Simulation summary

formula; functional; remark; result
atomic oxygen on the Rh monolayer supported on Os/Pt(111); RPA (VASP, free layers: 2, k points: 12, layers: 4); -; "O adsorption energy at 1/4 ML -1.84 eV; O adsorption energy from 1/4 to 1/2 ML -1.40 eV"
+4.5%-strained Tc(1 ML)/Ir(111) surface with adsorbed oxygen; r²SCAN (our DFT code, free layers: 3, k points: 12, layers: 6); -; "O adsorption energy at 1/4 ML -4.21 eV; O adsorption energy from 1/4 to 1/2 ML -3.78 eV"
atomic oxygen on the Pd monolayer supported on Ru/Ir(111); HSE06 (VASP, free layers: 2, layers: 6); -; "O adsorption energy at 1/4 ML -0.57 eV; O adsorption energy from 1/4 to 1/2 ML 0.04 eV; change in work function at 1/4 ML 1.4 eV"
atomic oxygen on the W monolayer supported on Os(0001); RPA (VASP, free layers: 2, layers: 4); -; O adsorption energy at 1/4 ML -4.29 eV
oxygen adlayer on a Fe(110) slab at +3% strain with the second metal layer replaced by Tc; r²SCAN (VASP, free layers: 2, k points: 12, layers: 4); -; "O adsorption energy at 1/4 ML -3.69 eV; upright O vibration at 1/4 ML 484 cm⁻¹"
atomic oxygen on the Ta monolayer supported on Nb(110); BEEF-vdW (VASP); -; "O adsorption energy at 1/4 ML -4.88 eV; O adsorption energy from 1/4 to 1/2 ML -4.68 eV; O adsorption energy from 1/2 to 1 ML -3.77 eV"
O on Ir(111) under +1% strain; the mean of r²SCAN and BEEF-vdW; -; "O adsorption energy at 1/4 ML -1.66 eV; O adsorption energy from 1/4 to 1/2 ML -1.36 eV; O adsorption energy from 1/2 to 1 ML -0.5 eV; change in work function at 1/4 ML 0.18 eV; upright O vibration at 1/4 ML 469 cm⁻¹; energy of swapping the top two layers under oxygen 0.00 eV/atom"
oxygen adlayer on Ir(111) with the second metal layer replaced by Ru; r²SCAN (VASP, free layers: 2, k points: 12, layers: 4, spin orbit: False); -; "O adsorption energy at 1/4 ML -1.62 eV; upright O vibration at 1/4 ML 514 cm⁻¹"
oxygen on Mo(110) at -2% strain; r²SCAN (VASP); -; "O adsorption energy at 1/4 ML -4.31 eV; O adsorption energy from 1/4 to 1/2 ML -4.04 eV; O adsorption energy from 1/2 to 1 ML -3.43 eV"
oxygen on a monolayer of Re on W(110) at -3% strain; the mean of r²SCAN and BEEF-vdW; -; "O adsorption energy at 1/4 ML -3.25 eV; O adsorption energy from 1/4 to 1/2 ML -3.09 eV; O adsorption energy from 1/2 to 1 ML -2.47 eV; change in work function at 1/4 ML 0.15 eV; upright O vibration at 1/4 ML 526 cm⁻¹; energy of swapping the top two layers under oxygen -0.11 eV/atom"
oxygen on a monolayer of Cr on V on Cr(110); the mean of r²SCAN and BEEF-vdW; a layer is far from its own lattice; "O adsorption energy at 1/4 ML -4.65 eV; O adsorption energy from 1/4 to 1/2 ML -3.78 eV; energy of swapping the top two layers under oxygen -0.23 eV/atom"
+3%-strained Ti(1 ML)/Re(0001) surface with adsorbed oxygen; PET-MAD (a learned potential); -; "O adsorption energy at 1/4 ML -6.68 eV; O adsorption energy from 1/4 to 1/2 ML -6.75 eV; O adsorption energy from 1/2 to 1 ML -6.17 eV; upright O vibration at 1/4 ML 505 cm⁻¹"